According to r²SCAN+rVV10, an unsupported 6-cation-layer ZrO2 (-111) slab cleaved from the monoclinic P21/c phase (with 2 H2O taken up on each face, doped with 2 N for O and 1 O vacancy per 44 Å² cell, dopants in the middle layers) (remark: not checked against measurements; sensitive to the arrangement of H) has a magnitude of the doping-induced change in the vacuum-level step of 0.23 eV.